compound, symmetry, functional, remark, result
Y2AgGe, P21/m, r2SCAN, -, mean net atomic charge of Y from Bader analysis 1.60 e; mean net atomic charge of Ag from Bader analysis -1.37 e; mean net atomic charge of Ge from Bader analysis -1.83 e
In2Sn2Te5, C2/m, r²SCAN+rVV10, -, n-type DOS effective mass 0.93 m₀; N_C (300 K) 2.3e+19 cm⁻³; splitting between the lowest and second-lowest conduction bands 0.65 eV; hole mass 0.34 m₀; valence-band density-of-states effective mass 0.42 m₀; N_V (300 K) 6.9e+18 cm⁻³
Co7Ni3, "Amm2, orthorhombic", r2SCAN, -, incompressibility 217 GPa
Sr2PtGe2, C2/m, r2SCAN, -, lightness (L*) 70; CIE a* -4; b* coordinate in CIELAB colour space 2; metric chroma C*_ab 5
NiAs-type nickel bismuthide, -, r2SCAN, -, main component V_zz of the EFG tensor at Ni -2.45 ×10²¹ V/m²; electric field gradient asymmetry η at the nickel nucleus 0.00; Ni quadrupolar coupling magnitude 9.58 MHz; Ni NQR frequency ν_NQR (highest line) 4.79 MHz; main component V_zz of the EFG tensor at Bi 15.7 ×10²¹ V/m²; electric field gradient asymmetry η at the bismuth nucleus 0.00
Pd4PtCu4, "I4/mmm, tetragonal", r2SCAN, -, total DOS at the Fermi energy calculated with SOC 0.60 per eV per atom
Ca2SiO4, P21/m, r2SCAN, -, electron effective mass along a direction 7° from [101] 0.44 m₀; electron mass transverse to that direction 0.51 m₀
La3Ni2Cu9, "Immm, orthorhombic", r2SCAN, -, interband ε_2 at 0.5 eV 85; interband ε_2 at 0.75 eV 54; interband ε_2 at 1 eV 42; interband ε_2 at 1.25 eV 30; interband ε_2 at 1.5 eV 23; interband ε_2 at 2 eV 16
CaBi2S2F4, I4/mmm, r²SCAN shifted to the HSE06 gap, -, refractive index in the long-wavelength limit 2.77; ε_∞ 7.69; real refractive index (589 nm) 3.09; birefringence in the long-wavelength limit 0.544; birefringence Δn at 589 nm 0.817; Abbe's number 6.4
K2TlPbBr6, "P2_1/c, monoclinic", r²SCAN+rVV10, -, ΔH_f -1.29 eV per atom
Ti3Ag4, I4/mmm, r2SCAN, -, modulus of rigidity (G) 49.4 GPa; Young's modulus E 131 GPa; Poisson ratio (ν) 0.33; crystallographic density D_x 8.08 g/cm^3; modulus of hydrostatic compression 125 GPa; Ranganathan–Ostoja-Starzewski anisotropy index 2.9
SbCl3F2, I4, r²SCAN+rVV10, -, mean net atomic charge of Sb from Bader analysis 2.79 e; mean net atomic charge of Cl from Bader analysis -0.45 e; mean net atomic charge of F from Bader analysis -0.71 e
SrRh2Sb2, "C2/m, monoclinic", r2SCAN, "metallic, and in good metals electrons carry most of the heat", B/G ratio 2.28; longitudinal elastic wave velocity (v_l) 3.92 km/s; transverse sound velocity 2.06 km/s; average speed of sound 2.30 km/s; Debye characteristic temperature 241 K; lower limit of lattice thermal conductivity 0.55 W/(m·K)
CeAs2P3, "P2_1/m, monoclinic", HSE06, -, theoretical bandgap 0.00 eV
Ca3P2, C2/m, r²SCAN + spin-orbit coupling, -, SOC-induced valence-band spin splitting 0.00 meV; spin-splitting coefficient α_VB 0.00 eV Å; conduction-band spin splitting 0.00 meV; conduction band spin splitting parameter α_c 0.00 eV Å
CsFeS2, "Immm, orthorhombic", r²SCAN+rVV10, -, band-gap shift per unit pressure -16.6 meV/GPa; theoretical dE_g/d ln V 0.32 eV; theoretical derivative of the smallest direct gap with respect to ln V 0.33 eV; fractional change in magnetic moment per fractional change in volume 0.19; modulus of hydrostatic compression 19.5 GPa
SrNi3Pd4O12, "Im-3, cubic", r²SCAN+U, -, real part of the dielectric function at 633 nm 7.6; imaginary part of the relative permittivity at 633 nm 12
Y3RhAg2, "Cmmm, orthorhombic", r2SCAN, -, ⟨V_Bader⟩(Y) 16.2 Å^3; ⟨V_Bader⟩(Rh) 29.2 Å^3; ⟨V_Bader⟩(Ag) 28.5 Å^3
NaLaCu2F8, I422, r2SCAN, -, ΔH_f -2.91 eV per atom
Ti2CBr2, "R-3m, rhombohedral", r²SCAN+rVV10, -, nearest-neighbour Ti–C distance 2.18 Å; nearest-neighbour Ti–Br distance 2.63 Å
K2SrPaS4, "P2/m, monoclinic", r²SCAN+rVV10, -, average electron effective mass 6.20 m₀
HfRh2Pd, "P4/mmm, tetragonal", r2SCAN, -, plasma energy 5.37 eV; rms Fermi velocity ⟨v_F²⟩^(1/2) 4.52 ×10⁵ m/s; ρλ 8.28 ×10⁻¹⁶ Ω m²; smallest intraband plasma frequency 5.16 eV; max. plasma freq. 5.47 eV; ρ × λ (best axis) 7.89 ×10⁻¹⁶ Ω m²
Rb6US6, "R-3, rhombohedral", r²SCAN+rVV10, -, theoretical spin-orbit-corrected direct band-gap energy 1.07 eV
YPdGa3, "Pnma, orthorhombic", r2SCAN, -, density of states at the Fermi energy 0.36 per eV per atom
Ca2AuZn3Al4, "P-4m2, tetragonal", r2SCAN, -, total DOS at the Fermi energy calculated with SOC 0.35 per eV per atom
La6IrP2Se3, C2/m, r²SCAN+rVV10, -, total DOS at the Fermi energy calculated with SOC 0.46 per eV per atom
SrLa6In5, Immm, r2SCAN, -, saturation magnetic polarisation J_s 0.028 T; degree of spin polarisation at the Fermi energy 14 %
Al2SnO5, Cmcm, GW (G₀W₀@r²SCAN), -, "theoretical smallest direct band-gap energy E_g,dir 6.37 eV; quasiparticle residue at the top of the valence band 0.79; spectral weight of the quasiparticle peak at the CBM 0.85; theoretical E_g (with SOC) 6.20 eV; theoretical spin-orbit-corrected direct band-gap energy 6.37 eV"
G-phase Hf6Co7Al16, -, r2SCAN, -, mean net atomic charge of Hf from Bader analysis 1.16 e; mean net atomic charge of Co from Bader analysis -3.54 e; mean net atomic charge of Al from Bader analysis 1.11 e
Li6Mg3Tl, "P2_1/m, monoclinic", r2SCAN, -, real part of the dielectric function at 633 nm -16; imaginary part of the relative permittivity at 633 nm 14
SbO(AsO4), "P2_12_12_1, orthorhombic", r2SCAN, -, As 4p electron count per atom (filled states) 1.2; DOS-weighted average of E − E_VBM over occupied As 4p states -4.99 eV; O 2p electron count per atom (filled states) 5.0; DOS-weighted average of E − E_VBM over occupied O 2p states -2.45 eV
AgAuS, P21/m, r²SCAN+rVV10, -, theoretical bandgap 0.42 eV